Computed values

Mg₄HgS₅ (space group Cmc2₁)
functional: HSE06
magnetic moment: 0.00 μB per atom

Cd3PI3 (space group Cmc21)
functional: TASK
calculated excess of the least direct gap over the band gap in TASK: 0.00 eV